Computed values

formula & symmetry & method & result & experiment \\
\hline
Cs2CuAlF6 & Fm-3m & r²SCAN & volumetric mass density 5.07 g/cm3; E_coh 4.38 eV/atom & - \\
NaAlTe2 & I4/mcm, #140 & r2SCAN+rVV10 & volumetric mass density 4.42 g/cm3; E_coh 3.28 eV/atom & - \\
CsFeGeO4 & P6_3, #173 & r2SCAN+U+rVV10 & volumetric mass density 4.33 g/cm3; energy relative to competing phases 10 meV per atom & - \\
Eu2(CN2)Cl2 & C2/m, #12 & GGA-PBE & volumetric mass density 4.70 g/cm3; energy relative to competing phases -31 meV per atom; E_coh 5.12 eV/atom & - \\
PdTa2O6 & P42/mnm & r²SCAN & volumetric mass density 8.62 g/cm3; E_coh 6.57 eV/atom & - \\
NaGdPt6B2 & P6/mmm, #191 & r²SCAN & volumetric mass density 14.96 g/cm3; energy relative to competing phases 31 meV per atom; E_coh 5.87 eV/atom; density of states at the Fermi level 0.19 per eV per atom & - \\
K2AuAs & Cmcm, #63 & r²SCAN & volumetric mass density 4.93 g/cm3; energy relative to competing phases -56 meV per atom; E_coh 2.63 eV/atom & - \\
BaRhO3 (barium rhodate) & Pnma, #62 & GGA-PBE & volumetric mass density 6.39 g/cm3; E_coh 5.06 eV/atom; density of states at the Fermi level 0.72 per eV per atom & - \\
LaCuAl3 & I4mm, #107 & GGA-PBE & volumetric mass density 4.75 g/cm3; energy relative to competing phases -31 meV per atom; E_coh 4.09 eV/atom; density of states at the Fermi level 0.29 per eV per atom & - \\
CsBaVSe4 & P2_1/m, #11 & GGA-PBE & volumetric mass density 4.22 g/cm3; E_coh 3.93 eV/atom & - \\
HfN & P63/mmc & r²SCAN & volumetric mass density 13.75 g/cm3; E_coh 7.49 eV/atom; density of states at the Fermi level 0.099 per eV per atom & HfN (Fm-3m): cohesive energy 371 kcal/mol, or 8.04 eV per atom; HfN (cubic, Fm-3m): density 13.8 g/cm³ (298 K) \\
NbRuSn & F-43m, #216 & r²SCAN & volumetric mass density 8.76 g/cm3; E_coh 5.52 eV/atom; density of states at the Fermi level 1.518 per eV per atom & - \\